First-principles data

r²SCAN run on orthorhombic ZnCa2As2 in #36 finished: rms displacement of Ca along the a axis at 298 K = 0.098 Å, RMS atomic displacement (Ca, b axis, 298 K) = 0.107 Å, 298 K rms displacement ⟨u_c²⟩^(1/2) of calcium atoms = 0.114 Å, rms displacement of Zn along the a axis at 298 K = 0.091 Å, RMS atomic displacement (Zn, b axis, 298 K) = 0.109 Å, 298 K rms displacement ⟨u_c²⟩^(1/2) of zinc atoms = 0.117 Å
r2SCAN+U run on orthorhombic neodymium cobalt oxide finished: rms displacement of O along the a axis at 298 K = 0.077 Å, RMS atomic displacement (O, b axis, 298 K) = 0.072 Å, 298 K rms displacement ⟨u_c²⟩^(1/2) of oxygen atoms = 0.071 Å
r²SCAN run on tetragonal ordered Ba0.5Sr0.5MoO4 in #119 finished: 298 K rms displacement ⟨u_c²⟩^(1/2) of barium atoms = 0.081 Å, rms displacement of Ba perpendicular to c at 298 K = 0.122 Å, 298 K rms displacement ⟨u_c²⟩^(1/2) of strontium atoms = 0.092 Å, rms displacement of Sr perpendicular to c at 298 K = 0.125 Å, 298 K rms displacement ⟨u_c²⟩^(1/2) of molybdenum atoms = 0.083 Å, rms displacement of Mo perpendicular to c at 298 K = 0.119 Å
r2SCAN+rVV10 run on HgZn3Se4 in Pmn21 finished: rms displacement of Se along the a axis at 298 K = 0.108 Å, RMS atomic displacement (Se, b axis, 298 K) = 0.109 Å, 298 K rms displacement ⟨u_c²⟩^(1/2) of selenium atoms = 0.106 Å
r²SCAN run on ErRu2Ge2 in I4/mmm finished: 298 K rms displacement ⟨u_c²⟩^(1/2) of erbium atoms = 0.103 Å, rms displacement of Er perpendicular to c at 298 K = 0.089 Å, 298 K rms displacement ⟨u_c²⟩^(1/2) of ruthenium atoms = 0.079 Å, rms displacement of Ru perpendicular to c at 298 K = 0.062 Å, 298 K rms displacement ⟨u_c²⟩^(1/2) of germanium atoms = 0.073 Å, rms displacement of Ge perpendicular to c at 298 K = 0.070 Å
r²SCAN run on CaHfV2O8 in I-4m2 finished: 298 K rms displacement ⟨u_c²⟩^(1/2) of oxygen atoms = 0.087 Å, rms displacement of O perpendicular to c at 298 K = 0.098 Å
r²SCAN run on orthorhombic Cr2CoSeS3 in #44 finished: rms displacement of Co along the a axis at 298 K = 0.081 Å, RMS atomic displacement (Co, b axis, 298 K) = 0.080 Å, 298 K rms displacement ⟨u_c²⟩^(1/2) of cobalt atoms = 0.081 Å, rms displacement of Cr along the a axis at 298 K = 0.074 Å, RMS atomic displacement (Cr, b axis, 298 K) = 0.074 Å, 298 K rms displacement ⟨u_c²⟩^(1/2) of chromium atoms = 0.075 Å
r²SCAN run on NaBaP3O6N3H3 in C2/m finished: rms displacement of N along the a axis at 298 K = 0.110 Å, RMS atomic displacement (N, b axis, 298 K) = 0.105 Å, 298 K rms displacement ⟨u_c²⟩^(1/2) of nitrogen atoms = 0.098 Å, rms displacement of H along the a axis at 298 K = 0.195 Å, RMS atomic displacement (H, b axis, 298 K) = 0.181 Å, 298 K rms displacement ⟨u_c²⟩^(1/2) of hydrogen atoms = 0.169 Å
r2SCAN+U run on monoclinic MoYSr2O6 in #14 finished: rms displacement of Sr along the a axis at 298 K = 0.088 Å, RMS atomic displacement (Sr, b axis, 298 K) = 0.092 Å, 298 K rms displacement ⟨u_c²⟩^(1/2) of strontium atoms = 0.089 Å, rms displacement of Y along the a axis at 298 K = 0.063 Å, RMS atomic displacement (Y, b axis, 298 K) = 0.065 Å, 298 K rms displacement ⟨u_c²⟩^(1/2) of yttrium atoms = 0.064 Å
r²SCAN run on orthorhombic TaRhSr4O8 in #65 finished: rms displacement of Sr along the a axis at 298 K = 0.093 Å, RMS atomic displacement (Sr, b axis, 298 K) = 0.067 Å, 298 K rms displacement ⟨u_c²⟩^(1/2) of strontium atoms = 0.093 Å, rms displacement of Rh along the a axis at 298 K = 0.047 Å, RMS atomic displacement (Rh, b axis, 298 K) = 0.057 Å, 298 K rms displacement ⟨u_c²⟩^(1/2) of rhodium atoms = 0.047 Å
r²SCAN run on CaAlSiO4F in C2/c finished: rms displacement of Si along the a axis at 298 K = 0.054 Å, RMS atomic displacement (Si, b axis, 298 K) = 0.053 Å, 298 K rms displacement ⟨u_c²⟩^(1/2) of silicon atoms = 0.061 Å, rms displacement of O along the a axis at 298 K = 0.071 Å, RMS atomic displacement (O, b axis, 298 K) = 0.069 Å, 298 K rms displacement ⟨u_c²⟩^(1/2) of oxygen atoms = 0.084 Å
r2SCAN+U+rVV10 run on monoclinic V8MgO20 in #6 finished: rms displacement of Mg along the a axis at 298 K = 0.107 Å, RMS atomic displacement (Mg, b axis, 298 K) = 0.104 Å, 298 K rms displacement ⟨u_c²⟩^(1/2) of magnesium atoms = 0.094 Å, rms displacement of V along the a axis at 298 K = 0.082 Å, RMS atomic displacement (V, b axis, 298 K) = 0.069 Å, 298 K rms displacement ⟨u_c²⟩^(1/2) of vanadium atoms = 0.102 Å
r2SCAN+rVV10 run on Cs6K3AlSb4 in P63/mmc finished: 298 K rms displacement ⟨u_c²⟩^(1/2) of cesium atoms = 0.180 Å, rms displacement of Cs perpendicular to c at 298 K = 0.172 Å, 298 K rms displacement ⟨u_c²⟩^(1/2) of potassium atoms = 0.165 Å, rms displacement of K perpendicular to c at 298 K = 0.172 Å, 298 K rms displacement ⟨u_c²⟩^(1/2) of aluminum atoms = 0.128 Å, rms displacement of Al perpendicular to c at 298 K = 0.130 Å
r2SCAN+rVV10 run on rhombohedral LaCaAsTe in #160 finished: 298 K rms displacement ⟨u_c²⟩^(1/2) of tellurium atoms = 0.091 Å, rms displacement of Te perpendicular to c at 298 K = 0.095 Å
r2SCAN+rVV10 run on kalicinite (potassium acid carbonate) finished: rms displacement of C along the a axis at 298 K = 0.131 Å, RMS atomic displacement (C, b axis, 298 K) = 0.124 Å, 298 K rms displacement ⟨u_c²⟩^(1/2) of carbon atoms = 0.120 Å, rms displacement of O along the a axis at 298 K = 0.170 Å, RMS atomic displacement (O, b axis, 298 K) = 0.132 Å, 298 K rms displacement ⟨u_c²⟩^(1/2) of oxygen atoms = 0.130 Å
r2SCAN+rVV10 run on gamma-zinc(II) chloride finished: 298 K rms displacement ⟨u_c²⟩^(1/2) of zinc atoms = 0.170 Å, rms displacement of Zn perpendicular to c at 298 K = 0.136 Å, 298 K rms displacement ⟨u_c²⟩^(1/2) of chlorine atoms = 0.156 Å, rms displacement of Cl perpendicular to c at 298 K = 0.152 Å
r2SCAN+rVV10 run on Sr3Ge2P4 in P21/c finished: rms displacement of P along the a axis at 298 K = 0.089 Å, RMS atomic displacement (P, b axis, 298 K) = 0.093 Å, 298 K rms displacement ⟨u_c²⟩^(1/2) of phosphorus atoms = 0.090 Å
r²SCAN run on orthorhombic Cu6Y2Sr2Ba2O13 in #42 finished: rms displacement of O along the a axis at 298 K = 0.100 Å, RMS atomic displacement (O, b axis, 298 K) = 0.093 Å, 298 K rms displacement ⟨u_c²⟩^(1/2) of oxygen atoms = 0.104 Å
r²SCAN run on hexagonal barium zirconium trisilicate in #188 finished: 298 K rms displacement ⟨u_c²⟩^(1/2) of oxygen atoms = 0.104 Å, rms displacement of O perpendicular to c at 298 K = 0.091 Å
r²SCAN run on double perovskite IrLa2NaO6 finished: rms displacement of Ir along the a axis at 298 K = 0.062 Å, RMS atomic displacement (Ir, b axis, 298 K) = 0.062 Å, 298 K rms displacement ⟨u_c²⟩^(1/2) of iridium atoms = 0.062 Å, rms displacement of O along the a axis at 298 K = 0.093 Å, RMS atomic displacement (O, b axis, 298 K) = 0.089 Å, 298 K rms displacement ⟨u_c²⟩^(1/2) of oxygen atoms = 0.093 Å
r2SCAN+U run on rhombohedral NiGeF6 in #148 finished: 298 K rms displacement ⟨u_c²⟩^(1/2) of nickel atoms = 0.075 Å, rms displacement of Ni perpendicular to c at 298 K = 0.078 Å, 298 K rms displacement ⟨u_c²⟩^(1/2) of germanium atoms = 0.067 Å, rms displacement of Ge perpendicular to c at 298 K = 0.072 Å, 298 K rms displacement ⟨u_c²⟩^(1/2) of fluorine atoms = 0.102 Å, rms displacement of F perpendicular to c at 298 K = 0.099 Å
r²SCAN run on tetragonal Ni2TiMgSb2 in #122 finished: 298 K rms displacement ⟨u_c²⟩^(1/2) of magnesium atoms = 0.083 Å, rms displacement of Mg perpendicular to c at 298 K = 0.085 Å, 298 K rms displacement ⟨u_c²⟩^(1/2) of titanium atoms = 0.068 Å, rms displacement of Ti perpendicular to c at 298 K = 0.067 Å, 298 K rms displacement ⟨u_c²⟩^(1/2) of nickel atoms = 0.071 Å, rms displacement of Ni perpendicular to c at 298 K = 0.070 Å
r²SCAN run on CaSnO2S in P4mm finished: 298 K rms displacement ⟨u_c²⟩^(1/2) of sulfur atoms = 0.075 Å, rms displacement of S perpendicular to c at 298 K = 0.101 Å
r²SCAN run on orthorhombic strontium imide in #62 finished: rms displacement of Sr along the a axis at 298 K = 0.088 Å, RMS atomic displacement (Sr, b axis, 298 K) = 0.096 Å, 298 K rms displacement ⟨u_c²⟩^(1/2) of strontium atoms = 0.107 Å, rms displacement of N along the a axis at 298 K = 0.103 Å, RMS atomic displacement (N, b axis, 298 K) = 0.106 Å, 298 K rms displacement ⟨u_c²⟩^(1/2) of nitrogen atoms = 0.127 Å
r²SCAN run on monoclinic Mg2Te3O8 in #15 finished: rms displacement of Mg along the a axis at 298 K = 0.091 Å, RMS atomic displacement (Mg, b axis, 298 K) = 0.085 Å, 298 K rms displacement ⟨u_c²⟩^(1/2) of magnesium atoms = 0.085 Å, rms displacement of Te along the a axis at 298 K = 0.084 Å, RMS atomic displacement (Te, b axis, 298 K) = 0.084 Å, 298 K rms displacement ⟨u_c²⟩^(1/2) of tellurium atoms = 0.081 Å
r²SCAN run on orthorhombic RhCuSr2O5 in #36 finished: rms displacement of Sr along the a axis at 298 K = 0.071 Å, RMS atomic displacement (Sr, b axis, 298 K) = 0.089 Å, 298 K rms displacement ⟨u_c²⟩^(1/2) of strontium atoms = 0.086 Å, rms displacement of Cu along the a axis at 298 K = 0.077 Å, RMS atomic displacement (Cu, b axis, 298 K) = 0.114 Å, 298 K rms displacement ⟨u_c²⟩^(1/2) of copper atoms = 0.125 Å
r2SCAN+rVV10 run on monoclinic CaSr5Se6 in #12 finished: rms displacement of Sr along the a axis at 298 K = 0.096 Å, RMS atomic displacement (Sr, b axis, 298 K) = 0.096 Å, 298 K rms displacement ⟨u_c²⟩^(1/2) of strontium atoms = 0.096 Å, rms displacement of Ca along the a axis at 298 K = 0.103 Å, RMS atomic displacement (Ca, b axis, 298 K) = 0.102 Å, 298 K rms displacement ⟨u_c²⟩^(1/2) of calcium atoms = 0.103 Å
r²SCAN run on orthorhombic diholmium trisulfide in #62 finished: rms displacement of Ho along the a axis at 298 K = 0.076 Å, RMS atomic displacement (Ho, b axis, 298 K) = 0.071 Å, 298 K rms displacement ⟨u_c²⟩^(1/2) of holmium atoms = 0.086 Å, rms displacement of S along the a axis at 298 K = 0.079 Å, RMS atomic displacement (S, b axis, 298 K) = 0.080 Å, 298 K rms displacement ⟨u_c²⟩^(1/2) of sulfur atoms = 0.083 Å
r2SCAN+rVV10 run on Ag2CdGeTe4 in I-4 finished: 298 K rms displacement ⟨u_c²⟩^(1/2) of tellurium atoms = 0.147 Å, rms displacement of Te perpendicular to c at 298 K = 0.140 Å
r²SCAN run on monoclinic Ta4CN in #12 finished: rms displacement of Ta along the a axis at 298 K = 0.049 Å, RMS atomic displacement (Ta, b axis, 298 K) = 0.051 Å, 298 K rms displacement ⟨u_c²⟩^(1/2) of tantalum atoms = 0.051 Å, rms displacement of C along the a axis at 298 K = 0.060 Å, RMS atomic displacement (C, b axis, 298 K) = 0.057 Å, 298 K rms displacement ⟨u_c²⟩^(1/2) of carbon atoms = 0.058 Å
r2SCAN+rVV10 run on monoclinic LaKGeS4 in #4 finished: rms displacement of K along the a axis at 298 K = 0.176 Å, RMS atomic displacement (K, b axis, 298 K) = 0.185 Å, 298 K rms displacement ⟨u_c²⟩^(1/2) of potassium atoms = 0.130 Å, rms displacement of La along the a axis at 298 K = 0.103 Å, RMS atomic displacement (La, b axis, 298 K) = 0.121 Å, 298 K rms displacement ⟨u_c²⟩^(1/2) of lanthanum atoms = 0.112 Å
r²SCAN run on trigonal ZrSrTeO6 in #163 finished: 298 K rms displacement ⟨u_c²⟩^(1/2) of oxygen atoms = 0.099 Å, rms displacement of O perpendicular to c at 298 K = 0.092 Å